Simulation summary

[optB88-vdW//rev-vdW-DF2] Ru(0001) with adsorbed BCl (remark: the same calculation in rev-vdW-DF2 missed its lab check): formation energy (gas-phase references: BH3, HCl, H2) = -2.50 eV
[rev-vdW-DF2//r2SCAN+rVV10] α-cristobalite SiO2(101) slab with 4.9 HF nm⁻² adsorbed on its F-covered face (initially 4.9 F nm⁻²), removal of one surface atom as SiF4(g), 1.63 nm² cell (remark: not checked against measurements; a rebuilt layer, which a real surface needn't reach; an upper bound): energy of removal at the most favourable site found, using surface ligands where any are needed = 2.29 eV
[HSE] cubic Sc2O3 [Ia-3], N migration by the vacancy mechanism, path: the lowest for long-range travel, on O's site, paired with a vacancy of O, charge +1 (remark: not checked against measurements): migration energy = 1.51 eV
[HSE] (Y, Nb)-codoped t-ZrO2 (P42/nmc) with dopants on 3.12% and 3.12% of cation sites, respectively, stress-free, one quasi-random Zr30YNbO64 cell (remark: the same calculation in r2SCAN+rVV10 missed its lab check): direction-averaged clamped-strain static permittivity = 52.0, smallest principal value of εr^S (static) = 19.0, intermediate principal clamped static permittivity ε^S = 66.4, largest principal static dielectric constant at fixed strain = 70.6
[r2SCAN+rVV10] substrate-free Hf0.5Zr0.5O2 film 5 cation layers thick, cut parallel to the (111) plane of the monoclinic P21/c crystal, Hf and Zr in alternate planes, with 1 × (O added as a peroxide) on each face per 49 Å² cell (remark: not checked against measurements): surface energy γ (mean of both faces, relative to the crystal and free O2 at 0 K) = 1.7 J/m2, energy with respect to the bulk monoclinic (P21/c) phase and isolated O2 at 0 K = 523.1 meV per cation, energy change on O2 uptake by the bare film to form peroxide, per oxygen atom added (negative if favored) = 0.206 eV, size of the vacuum-level shift from one face to the other = 0.08 eV, Δ(E_vac − E_VBM) relative to the bare film (bulk VBM, mean of the two faces) = 0.24 eV
[r2SCAN with semicore states] amorphous In-Ga-Zn oxide (In:Ga:Zn = 5:1:6), O atom (bonded to 2 In and 1 Zn at 1.93 to 2.13 Å), defect-free, quenched sample 4 (remark: such values missed their lab check; a learned potential made the glass): ¹⁷O QCC (C_Q) = 4.36 MHz
[r²SCAN] ZrN [Fm-3m], neutral N vacancy, rich limits set by the pure elements or spontaneous vacancies, ignoring other compounds (remark: not checked against measurements): Zr-rich formation energy = 0.00 eV, N-rich formation energy = 2.21 eV
[r²SCAN] cubic GaN (gallium mononitride) [F-43m], (111) extrinsic stacking fault: expansion normal to the fault plane = -0.01 Å, electron potential-energy step across the fault, towards the cation face = 0.178 eV
[PBE0-D3(BJ)//ωB97X-D3(BJ)] dissociative ionization channel e⁻ + NiPr → CH3CHN⁺ + CH3 + 2e⁻ (gas phase, rearranged cation), parent molecule: isopropylnitrene (remark: not checked against measurements): thermodynamic threshold energy at 0 K = 7.49 eV
[PBE0-D3(BJ) on r2SCAN+rVV10 geometries] non-crystalline Ta2O5, reaction Ta-O + H2 → Ta-H + H-O of one molecule with one Ta-O bond, at one 1.98 Å bond picked for a low transition state and for a low product, with the attacked Ta bonded to 5 O, and the leaving O to 2 Ta at an angle of 105° to the bond (remark: a learned potential made the glass; reducing the cations instead may be far more favourable; the attacked bond doesn't fully break): calculated Γ-point band gap of the cell at the transition state = 4.86 eV, calculated Γ-point band gap of the product supercell = 5.45 eV
[scalar-relativistic r2SCAN] free pair of neutral sodium and scandium atoms, lowest electronic state found, classical scattering by the repulsive part of the potential, by centre-of-mass energy (remark: not checked against measurements): cross section for momentum transfer at an energy of 100 eV = 2.91 Å², cross section for momentum transfer at an energy of 300 eV = 1.49 Å², cross section for momentum transfer at an energy of 1000 eV = 0.689 Å², cross section for momentum transfer at an energy of 3000 eV = 0.292 Å²
[HSE06 ΔSCF on r2SCAN geometries] amorphous mixed oxide of indium, gallium and zinc in the atomic proportions 2:1:1, O atom (neighbours Ga at 1.98 Å (which has 5 O), Ga at 2.04 Å (5 O), Zn at 2.11 Å (4 O), In at 2.15 Å (5 O); 2.53 Å from the defect) at an O vacancy holding one H (charge +1; as H on metal; the missing O was bonded to 1 In, 1 Ga and 1 Zn; nearest metals Zn at 1.7 Å, In at 2.1 Å, Ga at 2.5 Å, Ga at 3.0 Å and Zn at 3.6 Å) (remark: not checked against measurements; a learned potential made the glass; includes a lasting rearrangement of the glass; without the cell's charged background, about 0.2 eV higher per unit of positive charge): O 1s core-level binding energy shift relative to the O average in the defect-free film = 0.37 eV
[r2SCAN+rVV10] bare platinum(111), ethanol adsorbed, 1.07 nm² cell (remark: its electronic state is in doubt): minimum interatomic distance between O of the adsorbed molecule and Pt of the substrate surface = 2.28 Å, Bader charge of the adsorbate = 0.11 e
[HSE06 ΔSCF on r2SCAN geometries] 4H-SiC [P63mc], interstitial C next to interstitial N, 4H polytype, charge -1, on the C site with 4 Si at 1.89 Å, atom: C with 2 C at 1.52 to 1.56 Å and 2 Si at 1.72 to 1.97 Å, part of the defect (remark: such values missed their lab check): C 1s core-level binding energy shift relative to the average over C sites in the perfect crystal = -1.14 eV
[r2SCAN+rVV10//rev-vdW-DF2] CH3CH(CH3)NC(CH2)NCH(CH3)CH3(ads) → CH3CH(CH3)NC(CH2)NC(CH3)CH3(ads) + H(ads) on NiSi(111) with mixed Ni/Si termination (remark: not checked against measurements): reaction energy with each species adsorbed separately = -0.17 eV
[CCSD(T)//ωB97X-D3(BJ)] gas-phase dissociative electron attachment e⁻ + BBr3(NCMe) → BBr2(NCMe) + Br⁻, NCMe: acetonitrile (remark: not checked against measurements): thermodynamic threshold energy at 0 K = -0.25 eV